Computed values

- Hf₂Mo₂CN (space group Cmmm), S atom occupying a N lattice site, 1 in 4: LDA (remark: doubtful: it includes the strain energy of another functional's geometry) substitution energy E_sub 3.1 eV
- α-CsCl (space group Pm-3m), (110) surface, 8.6 Å film: TPSS EA 0.8 eV